Simulation summary

ZrBr4 in P2/c by HSE06+D3 -> calculated VBM–CBM gap 3.82 eV
Al$_3$In$_3$O$_{16}$Si$_5$ in P1, No. 1 by r2SCANh -> calculated VBM–CBM gap 3.05 eV
AlGePd$_2$ in Fm$\bar{3}$m, No. 225 by DFT-r2SCAN -> calculated VBM–CBM gap 0.00 eV
AlCs$_2$NaP$_2$ in Ibam, No. 72 by DD-RSH-CAM with spin-orbit coupling -> calculated VBM–CBM gap 2.68 eV
RbCl3 in P4/mmm by r2SCAN+rVV10 -> calculated VBM–CBM gap 2.13 eV
As$_2$Fe$_2$K in I4/mmm, No. 139 by r2SCAN+rVV10 -> calculated VBM–CBM gap 0.00 eV [measured: band gap = 0 eV (a metal, no gap)]
Pt2Pb in Fd-3m by r2SCAN+rVV10 -> calculated VBM–CBM gap 0.00 eV
Cl$_3$K in C2/m, No. 12 by DD-r2SCANH -> calculated VBM–CBM gap 4.17 eV
Ge$_2$O$_{12}$TiZr$_3$ in C2, No. 5 by PBE0 -> calculated VBM–CBM gap 5.89 eV
AuCl in I41/amd, start: r²SCAN by GW (G₀W₀@r2SCAN) -> calculated VBM–CBM gap 2.76 eV
CI$_2$Y$_2$ in R$\bar{3}$m, No. 166 by DFT-HSE06 -> calculated VBM–CBM gap 1.19 eV
Au$_2$BiCs$_4$P in Amm2, No. 38 by DFT-HSE06 -> calculated VBM–CBM gap 1.52 eV
H$_9$LaRe in P$\bar{6}$m2, No. 187 by DFT-PBEsol -> calculated VBM–CBM gap 0.00 eV
InS$_3$Sb in Pnma, No. 62 by HSE06+D3 -> calculated VBM–CBM gap 2.04 eV
BCPSi in R3m, No. 160 by DFT-HSE06 -> calculated VBM–CBM gap 1.61 eV
antifluorite Rb2Te in Fm-3m by DFT-HSE06 -> calculated VBM–CBM gap 2.71 eV [measured: Rb2Te (phase not stated): band gap = 3.3 eV]